formula	system	theory	Bader charge of the reacting Ti atom at the transition state [e]	Bader charge of the reacting Si atom at the transition state [e]	Bader charge of the reacting C atom at the transition state [e]	Bader charge of the reacting N atom at the transition state [e]
bare TiN(100)	reaction C4H12NSi* → CH3* + C3H9NSi* at a full inhibitor layer of bis(dimethylamino)dimethylsilane (bound by SiMe2(NMe2)2 → SiC4H12N* + C2H6N*; 1.1 per nm²), 1.78 nm² cell	r²SCAN+rVV10	1.87	2.16	-0.53	-1.48